First-principles data

zirconium zinc antimonide Zr$_5$ZnSb$_3$ (P6$_3$/mcm, hexagonal) by PET-MAD corrected by r2SCAN -> heat of fusion per volume of the cold crystal 2.90 kJ/cm³
Cu7Be4Zn3 (P4/mmm) by PET-MAD corrected by r2SCAN -> heat of fusion per volume of the cold crystal 1.56 kJ/cm³
Mg2Ga (P-62c) by PET-MAD corrected by r2SCAN -> heat of fusion per volume of the cold crystal 0.82 kJ/cm³
Nb5Sb4 (I4/m) by PET-MAD corrected by r2SCAN -> heat of fusion per volume of the cold crystal 2.46 kJ/cm³